Simulation summary

formula; symmetry; case; method; result; measured
Cd4HgTe5; R3m; -; r²SCAN+rVV10; "lattice thermal conductivity along the a axis at 300 K from the Boltzmann transport equation with r2SCAN 1.55 W/m-K; r2SCAN lattice thermal conductivity κ_L in the b direction at 300 K from the phonon Boltzmann equation 1.55 W/m-K; r2SCAN BTE lattice thermal conductivity along c at 300 K 1.02 W/m-K; thermal-conductivity-weighted median phonon mean free path at 300 K from r2SCAN BTE calculations 23.4 nm; Tr(κ_L)/3 of the isotopically pure material at 300 K (BTE, r2SCAN functional) 1.39 W/m-K; four-phonon scattering fraction for heat-carrying modes at 300 K from the Boltzmann transport equation with r2SCAN 37.6 %"; -
Pr2SiO4CN2; P-1; -; r²SCANh; "density ρ 5.06 g cm⁻³; energy relative to competing phases -28 meV/atom"; -
Co3Fe4Ge; R-3m; -; Meep, on r²SCAN; "WGP extinction ratio at 365 nm 27.4 dB; transmittance of the wire-grid polariser at a wavelength of 365 nm 67 %"; -
rhombohedral Al4C3; R-3m; -; HSE06, of the electrons alone, at long wavelengths; "n_max − n_min 0.186; refr. index 2.652"; refractive index = 2.7 (hexagonal, at 589 nm)
Zn2LiF5; Cmcm; -; Boltzmann equation in r²SCAN; mean fractional phonon linewidth at T = 300 K from r²SCAN Boltzmann transport calculations 19.64 %; -
AlZn2CuTe4; I-42m; temperature: 600, bands: hse06, doping: 20; Boltzmann transport at a constant relaxation time (r²SCAN's bands fitted to HSE06's, with spin-orbit coupling); "n-type Seebeck coefficient S (CRTA, n = 10²⁰ cm⁻³, T = 600 K) -168 μV K⁻¹; conductivity effective mass at an electron concentration of 10²⁰ cm⁻³ and 600 K 0.28 m0; n-type Fermi surface complexity factor N_v*K* at 10²⁰ cm⁻³ and 600 K 4.7; (S²σ)_max for electron doping (CRTA, τ = 10 fs, T = 600 K) 67.1 μW/(cm K²); best-axis power factor S²σ at optimal electron doping at 600 K for a relaxation time of 10 fs 72.1 μW/(cm K²); n-type PF_best/PF_worst at 600 K and the optimal doping for the best axis 1.3"; -
Mo2Ti2C3; C2/m; -; r²SCAN; "line resistivity at 8 nm linewidth and 300 K (square cross-section, r2SCAN with any spin-orbit coupling correction) 31.8 uOhm cm; electron Drude lifetime τ_D at T = 300 K from r2SCAN, with spin–orbit correction if any 13.9 fs; phonon-limited resistivity at 77 K from the Ziman formula (r2SCAN, including any spin-orbit correction) 1.79 uOhm cm; plasma energy ħω_p calculated with r2SCAN, including any SOC shift 4.04 eV; r2SCAN phonon-limited temperature coefficient of resistivity α at 300 K with any correction for spin-orbit coupling 0.448 % per K; ratio of worst-direction to best-direction resistivity in r2SCAN, after any SOC correction 1.92"; -
(1 3 1) NbZr5C6 surface; C2/m; -; r²SCAN; work function 3.70 eV; -
(0001) ZnCa3O4 surface; R-3c; -; r²SCAN; ionization energy 3.93 eV; -
Ce5Si3; P63/mcm; -; r²SCAN; "density ρ 5.96 g cm⁻³; energy relative to competing phases 25 meV/atom; atomisation energy per atom 4.84 eV atom⁻¹; density of states at the Fermi energy 1.33 per eV per atom"; Ce5Si3 (I4/mcm): density = 6.079 g/cm³ (X-ray)
CaFe2O4-type La2BaO4; -; -; r²SCAN; maximum over directions of the r2SCAN lattice thermal conductivity (LTC) at 300 K 2.73 W/m-K; -
MnZnF6; R-3; -; r²SCAN+U; "density ρ 4.16 g cm⁻³; energy relative to competing phases -81 meV/atom"; -